Within r2SCAN on HSE06 geometries, a complex of a S atom occupying a N lattice site and a vacant Ga site in gallium nitride GaN (charge 0, spin 1, about C1 symmetry, nucleus: Ga with 4 N at 1.93 to 1.97 Å, 1.93 Å from the atom with the most spin) (remark: the isotropic part lacks core polarization; in a test radical the isotropic part was over 25% off the all-electron value) is found to have an isotropic hf interaction constant a of ⁶⁹Ga of -48.8 MHz and a ⁶⁹Ga anisotropic hyperfine parameter b (A∥ = a + 2b) of 0.52 MHz.
Within DD-PBE0 on HSE06 geometries, a complex of a Ca atom occupying a Ga lattice site and a Zn atom occupying a Ga lattice site in β-Ga2O3 (C2/m, No. 12) (charge -1, spin 1/2, on the Ga site with 4 O at a mean 1.84 Å and the Ga site with 6 O at a mean 2.00 Å, about C1 symmetry, nucleus: Ga with 4 O at 1.81 to 1.86 Å, 1.86 Å from the atom with the most spin) (remark: the isotropic part lacks core polarization) is found to have an isotropic hf interaction constant a of ⁶⁹Ga of -77.7 MHz and a ⁶⁹Ga anisotropic hyperfine parameter b (A∥ = a + 2b) of -1.07 MHz.